DFT results

crystal & system & functional & remark & apparent activation energy relative to the separated neutral dangling bond and gas-phase H₂ [eV] & energy of the final state with respect to the neutral dangling bond plus free H₂ [eV] & reaction energy ΔE_r with non-interacting reactants and non-interacting products [eV] \\
\hline
Ge dangling bond with mixed back-bonding (two Si, one Ge) near SiO₂-covered relaxed Si₀.₇₅Ge₀.₂₅(001) & 1.4 Å into the Si0.75Ge0.25 from interface 1, total charge 0, reaction: Ge• + H2 → Ge-H + H & LC-ωPBE & one path at one site in one model; the released atom ends up bonded, not free; an end point may not be fully relaxed; the same calculation in HSE06 missed its lab check & 1.55 & 0.65 & 1.31 \\